Calculated properties

transition-state theory on rev-vdW-DF2//r2SCAN+rVV10 run on amorphous HfO2 with 6.7 OH per 100 Å² of surface, reaction O-H* + Y(MeCp)3 → O-Y(MeCp)2* + MeCpH (Y(MeCp)3 = tris(methylcyclopentadienyl)yttrium) at a full inhibitor layer of (dimethylamino)trimethylsilane (bound by SiMe3(NMe2) + H* → SiC3H9* + C2H7N; 2.5 per nm²), less one molecule per cell,, 1.19 nm² surface unit cell, gas-phase pressure of 10 Pa (remark: not checked against measurements; one patch of a glass that a learned potential made; with estimated vibrations) finished: log10 of the net rate per site in s⁻¹, ignoring competing reactions (150 °C) = -8.0, log10 of the net rate per site in s⁻¹, ignoring competing reactions (250 °C) = -7.2, log10 of the net rate per site in s⁻¹, ignoring competing reactions (350 °C) = -6.6
transition-state theory on HSE06-D3(BJ)//r2SCAN+rVV10 run on amorphous SiO2 with 4.1 OH per 100 Å² of surface, reaction [C4H12NSi]* + Mo(MeCp)(CO)2(NO) → [C4H12NSi]Mo(MeCp)(CO)(NO)* + CO (Mo(MeCp)(CO)2(NO) = dicarbonyl(methylcyclopentadienyl)(nitrosyl)molybdenum) at a full inhibitor layer of bis(dimethylamino)dimethylsilane (bound by SiMe2(NMe2)2 + H* → SiC4H12N* + C2H7N; 2.1 per nm²), less one molecule per cell,, 1.45 nm² surface unit cell, gas-phase pressure of 10 Pa (remark: not checked against measurements; an unconfirmed saddle; one patch of a glass that a learned potential made; the reference layer relaxed to a lower form; the slab has a lower form; with estimated vibrations) finished: log10 of the net rate per site in s⁻¹, ignoring competing reactions (150 °C) = -21.1, log10 of the net rate per site in s⁻¹, ignoring competing reactions (250 °C) = -17.5, log10 of the net rate per site in s⁻¹, ignoring competing reactions (350 °C) = -15.0
transition-state theory on optB88-vdW//r2SCAN+rVV10 run on clean (0001) surface of ruthenium, reaction Ru(EtCp)(dmpd) → C14H19Ru* + H* (by C-H scission; Ru(EtCp)(dmpd) = (2,4-dimethylpentadienyl)(ethylcyclopentadienyl)ruthenium) at a full inhibitor layer of ethanol (bound by EtOH → C2H5O* + ½ H2; 5.7 per nm²), less one molecule per cell,, 1.57 nm² surface unit cell, gas-phase pressure of 10 Pa (remark: not checked against measurements; assumes that the H is carried off; the inhibitors move aside, over an unknown barrier; with estimated vibrations) finished: log10 of the net rate per site in s⁻¹, ignoring competing reactions (150 °C) = -8.4, log10 of the net rate per site in s⁻¹, ignoring competing reactions (250 °C) = -7.0, log10 of the net rate per site in s⁻¹, ignoring competing reactions (350 °C) = -6.0
transition-state theory on r2SCAN+rVV10 run on bare TiN(100) surface, reaction Ru(tmm)(CO)3 → Ru(tmm)(CO)2* + CO* (Ru(tmm)(CO)3 = tricarbonyl(trimethylenemethane)ruthenium) at a full inhibitor layer of CF3C2H4SH (bound by CF3C2H4SH → C3H4SF3* + ½ H2; 5.6 per nm²), 1.78 nm² surface unit cell, gas-phase pressure of 10 Pa (remark: not checked against measurements; from a constrained structure, not a true saddle; the final products' energy is unknown; with estimated vibrations) finished: log10 of the net rate per site in s⁻¹, ignoring competing reactions (150 °C) = -98.7, log10 of the net rate per site in s⁻¹, ignoring competing reactions (250 °C) = -80.3, log10 of the net rate per site in s⁻¹, ignoring competing reactions (350 °C) = -67.8
transition-state theory on optB88-vdW//r2SCAN+rVV10 run on clean (111) surface of copper, reaction Rh(acac)3 → C15H20O6Rh* + H* (by C-H scission; Rh(acac)3 = tris(acetylacetonato)rhodium), 1.48 nm² surface unit cell, gas-phase pressure of 10 Pa (remark: r2SCAN+rVV10 missed its lab check on sticking probabilities; a lower, reacted state exists; assumes that the H is carried off) finished: log10 of the net rate per site in s⁻¹, ignoring competing reactions (150 °C) = -4.1, log10 of the net rate per site in s⁻¹, ignoring competing reactions (250 °C) = -3.9, log10 of the net rate per site in s⁻¹, ignoring competing reactions (350 °C) = -3.8, log10 of the net rate per site in s⁻¹, ignoring competing reactions (450 °C) = -3.7
transition-state theory on optB88-vdW//r2SCAN+rVV10 run on clean (110) surface of tungsten, reaction Hf(NMe2)4 → Hf(NMe2)3* + NMe2* (Hf(NMe2)4 = tetrakis(dimethylamido)hafnium) at a full inhibitor layer of chlorotrimethylsilane (bound by SiMe3Cl → SiC3H9* + Cl*; 2.0 per nm²), 1.48 nm² surface unit cell, gas-phase pressure of 10 Pa (remark: not checked against measurements; a product has no bond to the surface, and might desorb; from a constrained structure, not a true saddle; the inhibitors move aside, over an unknown barrier; the product can fall back, so it assumes a further step that takes 1 s; the top may be a constrained point on the way into the layer; with estimated vibrations) finished: log10 of the net rate per site in s⁻¹, ignoring competing reactions (150 °C) = -6.3